According to r2SCAN, cubic PdIr5S8 in F-43m has a shear modulus of elasticity of 31.5 GPa, a Young's modulus of 88.4 GPa, a Poisson's coefficient ν of 0.40, a volumetric mass density of 9.12 g/cm^3, a bulk modulus (K) of 151 GPa and a universal anisotropy index A^U of 0.16.
According to r2SCAN, tetragonal Ba3Sb2O7 in I4/mmm has a shear modulus of elasticity of 55.9 GPa, a Young's modulus of 144 GPa, a Poisson's coefficient ν of 0.29, a volumetric mass density of 6.46 g/cm^3, a bulk modulus (K) of 113 GPa and a universal anisotropy index A^U of 0.10.
At the r2SCAN level, monoclinic Ti2V2Mo3 in C2/m shows a shear modulus of elasticity of 60.3 GPa, a Young's modulus of 161 GPa, a Poisson's coefficient ν of 0.34, a volumetric mass density of 7.51 g/cm^3, a bulk modulus (K) of 166 GPa and a universal anisotropy index A^U of 0.77.
According to r2SCAN, trigonal ordered Zr0.25Ti0.75As0.5P0.5 in P3m1 has a shear modulus of elasticity of 88.3 GPa, a Young's modulus of 218 GPa, a Poisson's coefficient ν of 0.23, a volumetric mass density of 5.44 g/cm^3, a bulk modulus (K) of 135 GPa and a universal anisotropy index A^U of 0.50.